Calculated properties

At the r2SCAN level, rhombohedral sodium aluminum sulfide NaAlS₂ in R3̄m, no. 166 shows a G of 44 GPa and a Young's modulus E of 108 GPa.
According to r2SCAN, trigonal barium gold selenide Ba₃Au₂Se₂ in P3̄m1, no. 164 has a calculated band gap of 0.76 eV.